First-principles data

crystal	space group	system	experimental value	functional	work function [eV]
(10-11) Bi-I surface	-	18.6 Å film	Bi (A7, R-3m): work function = 4.36 eV (photoelectric)	PBEsol	4.27
ferrotapiolite (Ta2FeO6)	-	(100) surface, 4.8 Å film	-	PBEsol	4.96
WSe2	-	antimony on the selenium site (Sb_Se) in a sheet, under +1% of biaxial strain in its plane, 1 in 24	-	PBE	5.17
(001) B11 CuTi surface	-	17.5 Å film	-	rev-vdW-DF2	3.84
(001) face-centered cubic Pt surface	-	11.7 Å film	Pt (fcc, Fm-3m): work function = 5.65 eV (298 K)	LDA	6.02
rock-salt ScN	Fm-3m	(110) surface, 4.7 Å film	-	PBEsol	3.36
(111) L12 Co3Nb surface	-	10.3 Å film	-	PBE	4.85
(10-10) trigonal Co2Rh surface	P-3m1	6.8 Å film	-	PBE	4.61